- AlI₃ adsorbed on the Al-terminated (110) face of Al₃Ti after preadsorption of 8.6 CH₃ species per nm², in-plane cell area 1.4 nm²: rev-vdW-DF2 (remark: the layer has a lower arrangement that the search missed; the layer is metastable) d_max(Al-I) within the adsorbate 2.54 angstrom